DFT results

PET-OMat-S (machine-learned potential) run on Ag2HfSe3 [C2/m, monoclinic], at a pressure of 2 GPa finished: mean atomic volume = 23.1 Å^3/atom
PET-OMat-S (machine-learned potential) run on Mn2SiSe4 [I-42m, tetragonal] (remark: doubtful: it relaxed to a cell whose proportions differ from the given one's by over 8%; without LO-TO splitting) finished: highest-frequency Γ mode without LO–TO splitting = 399 cm⁻¹